{"formula": "trigonal Sn5Zn3Ir2", "sg": "P-3m1", "xc": "r2SCAN meta-GGA", "volume [Å3/atom]": 22.4}